Computed values

crystal & method & remark & result & experiment \\
\hline
monoclinic ZnV$_{2}$O$_{6}$ (10$\bar{1}$)/tetragonal TlInTe$_{2}$ (100) heterointerface & r2SCAN+rVV10 with HSE06 band edges & - & valence band step from TlInTe$_{2}$ to ZnV$_{2}$O$_{6}$ -2.73 eV; conduction band step from TlInTe$_{2}$ to ZnV$_{2}$O$_{6}$ -0.06 eV & - \\
YGa2 on AlSb(001) & r2SCAN meta-GGA & - & interfacial energy per unit area (γ$_{int}$) 0.13 J m-2 & - \\
P42/mnm MgF2(101) on P63/mmc MoSe2(0001) & r2SCAN+rVV10 with HSE06 band edges & - & valence band step from MoSe$_{2}$ to MgF$_{2}$ -5.22 eV; conduction band step from MoSe$_{2}$ to MgF$_{2}$ 3.01 eV & - \\
largely disordered TiZn/a-HfO$_{2}$ interface, with 4.5 O/nm² at the interface & r2SCAN with HSE06 band edges & a learned potential made the glass; doubtful & Φ$_{Bp}$ 4.066 eV & - \\
Mo (110)/MgTiO$_{3}$ (10$\bar{1}$4) & r2SCAN+rVV10 & - & equilibrium interfacial distance d$_{0}$ 1.47 angstrom & - \\
cubic Co (110)/monoclinic HfS$_{3}$ (001) stack & r2SCAN+rVV10 with HSE06 band edges & this method failed a lab check: a barrier's change between two metals on one substrate & Φ$_{Bn}$ 0.26 eV; Φ$_{Bp}$ 1.68 eV & - \\
InGaAs$_{2}$ (001) contacted by HfNi$_{2}$Ga & r2SCAN with HSE06 band edges & this method failed its lab check & Φ$_{Bn}$ -0.23 eV; Φ$_{Bp}$ 0.74 eV & - \\
cubic PbS (111)/monoclinic NdCuS$_{2}$ (001) heterointerface & r2SCAN+rVV10 with HSE06 band edges & 4f levels left out & valence band step from NdCuS$_{2}$ to PbS 1.15 eV & - \\
orthorhombic Ag$_{3}$Sn (100) grown on hexagonal NbSi$_{2}$ (10$\bar{1}$0) & r2SCAN+rVV10 & - & work per unit area to separate the interface into two free surfaces 2.08 J m-2; shortest interatomic distance across the interface 2.50 angstrom; contact potential across the interface 0.91 eV & - \\
InP (110) contacted by Ti$_{3}$SiC$_{2}$ & r2SCAN meta-GGA & - & interfacial energy per unit area (γ$_{int}$) -0.69 J m-2 & - \\
Ti (0001)/NaF (001) & r2SCAN+rVV10 with HSE06 band edges & - & Φ$_{Bn}$ 1.70 eV & - \\
Al (111)/corundum-structured Al$_{2}$O$_{3}$ (11$\bar{2}$0) & r2SCAN+rVV10 with HSE06 band edges & - & Φ$_{Bn}$ 2.72 eV & Al on Al2O3: Schottky barrier for electrons = 1.92 eV (film, 298 K, evaporated oxide, counterelectrode interface, photoemission) \\